DFT results

Q: What does r²SCAN+rVV10 give for (ethylcyclopentadienyl)(pyrrolyl)ruthenium adsorbed on a full inhibitor layer of (dimethylamino)trimethylsilane (bound by SiMe3(NMe2) + H* → SiC3H9* + C2H7N; 0.7 per nm²) on methylated a-SiO2 representing SiOCH, with surface densities of 2.8 nm⁻² for Si-CH3 and 1.4 nm⁻² for OH (supercell area of 1.45 nm²) (remark: one patch of a glass that a learned potential made; the slab may have a lower form)?
A: The shortest distance from the molecule's N to the surface's Si is 3.08 Å, the height of the precursor's Ru above the undisturbed layer's top heavy atom is 0.1 Å and the net Bader charge of the adsorbed molecule is 0.01 e.

Q: What does CCSD(T)//ωB97X-D3(BJ) give for the gas-phase dissociation GaMe2(SMe) → GaMe(SMe) + CH3 (remark: not checked against measurements)?
A: The bond dissociation energy at 0 K is 3.22 eV.

Task: estimate the optB86b-vdW on r²SCAN geometries result for a Ru dopant on a C site in hexagonal MoC (P-6m2) (Δμ_i ≤ 0 and vacancy E_f ≥ 0 as the only bounds on the rich limits, no limits from other compounds) (remark: not checked against measurements; may not be converged with the cell's size).
Answer: solution energy (Mo-rich, Ru from bulk Ru) 6.46 eV and solution energy (C-rich, Ru from bulk Ru) 6.91 eV

Task: estimate the HSE06//r²SCAN+rVV10 result for a rearranged, initially bare monoclinic HfO2(001) surface at an adsorbed HF coverage of 0.9 nm⁻² (cell area 1.05 nm²).
Answer: shift of the vacuum level from the unmodified surface (against the potential deep in the slab) 0.03 eV

Task: estimate the binary-encounter-Bethe (BEB) theory on Hartree-Fock orbitals with an ωB97M-V threshold result for gaseous AuI (name: gold monoiodide) (remark: not checked against measurements; its ionization threshold is unsure; Hartree-Fock's electronic state may differ from DFT's).
Answer: peak total electron-impact ionization cross section 11.6 Å² and electron energy at the peak of the ionization cross section 60 eV

Q: What does HSE06 on r²SCAN geometries give for an O atom (bonded to 3 In and 1 Zn at 1.98 to 2.22 Å) in non-crystalline In–Ga–Zn oxide with [In]:[Ga]:[Zn] = 5:1:3 (defect-free, melt-quenched sample 3) (remark: such values missed their lab check; a learned potential made the glass)?
A: The quadrupole coupling C_Q of ¹⁷O is 1.80 MHz.

Task: estimate the DD-RSH-CAM result for interstitial Mo in sellaite (MgF2) (remark: this charge state isn't settled).
Answer: distance from the Mo atom to its nearest neighbour, F (charge -1) 2.30 Å

Q: What does r2SCAN give for an O atom (bonded to 1 In, 1 Ga and 1 Zn; 3.84 Å from the defect) at an O vacancy holding one H (charge +1; as H on metal; the missing O was bonded to 2 In and 2 Zn; nearest metals In at 1.9 Å, In at 2.4 Å, Zn at 2.8 Å, Zn at 2.8 Å and Zn at 3.0 Å) in non-crystalline InGaZnO4 formed by cooling at 270 kelvin per picosecond (remark: not checked against measurements; a learned potential made the glass; without the cell's charged background, about 0.2 eV higher per unit of positive charge; with the core hole its sign may differ)?
A: The initial-state O 1s binding-energy shift (relative to its element's mean in the defect-free film) is 0.33 eV and the initial-state O 1s binding-energy shift (relative to the same atom without the defect) is 0.28 eV.

Q: What does scalar-relativistic ωB97M-V give for a pair of neutral F and Sb atoms in vacuum (CM-frame energies, classical scattering off the repulsive wall of the lowest electronic state found) (remark: not checked against measurements)?
A: The momentum-transfer cross section (at 100 eV) is 3.25 Å², the momentum-transfer cross section (at 300 eV) is 1.96 Å², the momentum-transfer cross section (at 1000 eV) is 0.958 Å² and the momentum-transfer cross section (at 3000 eV) is 0.445 Å².

Task: estimate the optB88-vdW//rev-vdW-DF2 result for SiH2I2_ads → SiH2I_ads + I_ads on silicon-terminated TaSi2(10-12) (remark: the same calculation in rev-vdW-DF2 missed its lab check; it probably has a faster way to split).
Answer: activation barrier from the adsorbed reactant 0.31 eV and energy of the transition state relative to the gas-phase reactant -0.83 eV

Task: estimate the a collision-limit estimate on r²SCAN-D4//PBE0-D3(BJ) result for the gas-phase reaction Si(CF3)Cl3 → Si(CF3)Cl2 + Cl (remark: not checked against measurements).
Answer: log10 of an upper bound on the high-pressure rate constant in s⁻¹ (200 °C) -31.8, log10 of an upper bound on the high-pressure rate constant in s⁻¹ (300 °C) -23.2 and log10 of an upper bound on the high-pressure rate constant in s⁻¹ (400 °C) -17.1

Q: What does B3LYP-D4/C-PCM give for the fourth transition state in the aqueous cleavage of the Ge-O bond of GeF3-OGe(OH)3 (a cluster model of GeO2) by HF (3 further explicit waters, etchant at 1 mol/L, associative path; at this point: H transfer)?
A: The Ge-O distance (bond to the leaving group) is 2.042 Å and the magnitude of the imaginary frequency is 350 cm-1.

Q: What does r²SCAN+rVV10//rev-vdW-DF2 give for H2* → 2 H* on I-precovered Ir(111) (6.8 I/nm²) (A = 1.03 nm²) (remark: the same calculation in rev-vdW-DF2 missed its lab check on clean surfaces' barriers; getting through the layer probably has a higher barrier; no saddle was found on the path)?
A: The energy of the proposed path's top above the separately adsorbed products is 0.23 eV and the energy of the proposed path's top relative to the gas-phase reactant is 0.05 eV.

Task: estimate the r2SCAN result for interstitial H diffusion in B31 NiSi (path: the lowest for long-range travel along one line) (remark: not checked against measurements).
Answer: lowest principal value of the saddle's elastic dipole less the ground state's orientation average (positive if it expands the crystal) -1.4 eV, middle principal value of the saddle's elastic dipole less the ground state's orientation average (positive if it expands the crystal) 1.1 eV and highest principal value of the saddle's elastic dipole less the ground state's orientation average (positive if it expands the crystal) 5.5 eV

Task: estimate the r²SCAN on r²SCAN+rVV10 geometries result for the adsorbed product of the step O-H* + MoO2Cl2 → O-MoO2Cl* + HCl on GaN(0001) with 75% OH and 25% H2O on the top-layer Ga sites (adsorbate coverage of 0.95 per nm²) (remark: the slab has an unscreened polarization field; the surface is metastable, as it has a lower form; the product may have lower forms).
Answer: shift of the vacuum level by the adsorbate (relative to the adsorbate-free surface) 1.26 eV

Task: estimate the LDA result for polar orthorhombic (Pca21) ZrO2 with Y on 6.25% of the cation sites and F on 3.12% of the anion sites (stress-free, one quasi-random Zr30Y2O62F2 cell, uniform polarization reversal with the polar and spacer layers swapping roles) (remark: the same calculation in r2SCAN+rVV10 missed its lab check; real films switch at far lower fields).
Answer: intrinsic coercive field from the path's steepest slope (forward) 10.0 MV/cm and intrinsic coercive field from the path's steepest slope (backward) 6.2 MV/cm

Task: estimate the RPBE//r²SCAN+rVV10 result for the etch step (*N)2SiF2 + MeOH(g) → (*N)SiF2(OCH3) + *NH (MeOH breaking the Si-N back bond; once the site has reacted with 1 HF; the site also has a dative bond to *NH2) on β-Si3N4(0001) (NH2: 6.0 nm⁻², NH: 6.0 nm⁻²) (in-plane cell area of 1.50 nm²) (remark: not checked against measurements).
Answer: adsorption energy before reaction (negative if bound) -0.20 eV

Task: estimate the scalar-relativistic PBE0 result for a pair of neutral Li and Te atoms in vacuum (lowest-lying state found, central collision (b = 0), energy in the centre-of-mass frame) (remark: not checked against measurements).
Answer: distance of closest approach (at 1 eV) 1.712 Å, distance of closest approach (at 3 eV) 1.578 Å, distance of closest approach (at 10 eV) 1.331 Å, distance of closest approach (at 30 eV) 1.045 Å, distance of closest approach (at 100 eV) 0.765 Å and distance of closest approach (at 300 eV) 0.542 Å

Q: What does optB88-vdW//rev-vdW-DF2 give for tetragonal TaAl3(100) (I4/mmm) (axes: 3.8 × 3.8 × 8.6 Å) (remark: not checked against measurements)?
A: The surface energy is 1.99 J/m².

Q: What does transition-state theory with Eckart tunneling on ωB97M-V//ωB97X-D3(BJ) give for the gas-phase formation of Al(OOH)F2 and HF from AlF3 and H2O2 by protonolysis (remark: this method missed its lab check on rates; overstated, as the saddle lies below the reactants; the pair may be trapped as a complex)?
A: The log10 of the reaction probability per collision (100 °C, high-pressure limit) is -4.3, the log10 of the reaction probability per collision (200 °C, high-pressure limit) is -4.0, the log10 of the reaction probability per collision (300 °C, high-pressure limit) is -3.9 and the log10 of the reaction probability per collision (400 °C, high-pressure limit) is -3.9.

Q: What does PBE0-D3(BJ)//ωB97X-D3(BJ) give for the gas-phase dissociation HCOOMe → CH2OCHO + H (parent molecule: methyl formate) (remark: not checked against measurements)?
A: The bond dissociation energy at 0 K is 4.04 eV.

Q: What does optB88-vdW//r²SCAN+rVV10 give for the reaction O-H* + Hf(NMe2)4 → O-Hf(NMe2)3* + HNMe2 (Hf(NMe2)4 = tetrakis(dimethylamido)hafnium) at a full inhibitor layer of 3-hexyne (bound by hexyne + H* → C6H11*; 2.7 per nm²), less one molecule per cell, on a-TiO2 (4.1 OH/nm²) (supercell area of 1.46 nm²) (remark: not checked against measurements; one patch of a glass that a learned potential made; the separated products may be too high)?
A: The reaction energy (from the separated reactants to the separated products) is -1.90 eV.

Task: estimate the ωB97X-D3(BJ) result for gaseous GaH2(NMe3)⁻ (singlet, anion of: dihydrido(trimethylamine)gallium).
Answer: Hirshfeld charge on the Ga atom -0.42 e, Hirshfeld charge on each lone H on the central Ga -0.26 e and Hirshfeld charge on the trimethylamine ligand -0.05 e

Q: What does harmonic transition-state theory on rev-vdW-DF2 give for the reaction of adsorbed hfac with adsorbed NH3 to give adsorbed Hhfac and adsorbed NH2 on Rh(111) (Hhfac: hexafluoroacetylacetone (enol), hfac: hexafluoroacetylacetonate) (remark: this method missed its lab check on barriers; a lower minimum lies just before the saddle)?
A: The log10 of the forward rate constant in s⁻¹ (200 °C, per site at unit coverages) is 4.0, the log10 of the forward rate constant in s⁻¹ (300 °C, per site at unit coverages) is 5.5 and the log10 of the forward rate constant in s⁻¹ (400 °C, per site at unit coverages) is 6.5.